Simulation summary

InGaZnO4 (amorphous, low density, 4.75 g/cm³), Ga atom (bonded to 4 O; 3.19 Å from the defect) at interstitial H (charge -1; as H on metal; nearest metals In at 1.9 Å, In at 1.9 Å, Ga at 3.2 Å, Ga at 3.2 Å and Zn at 3.3 Å) by LAK on r2SCAN geometries (remark: such values missed their lab check; a learned potential made the glass; usually not the lowest form at this charge; includes a lasting rearrangement of the glass) => C_Q (e²qQ/h) of ⁷¹Ga 16.3 MHz